Simulation summary

Formula; Symmetry; Method; Vzz at the Cu nucleus [×10²¹ V/m²]; Cu-site field-gradient asymmetry parameter; Cu quadrupolar coupling magnitude [MHz]; Highest nuclear quadrupole resonance frequency of copper [MHz]; Vzz at the Ni nucleus [×10²¹ V/m²]; Ni-site field-gradient asymmetry parameter
CuNiSe₂; Pc; DFT (r2SCAN); 2.14; 0.69; 11.4; 6.14; -3.75; 0.27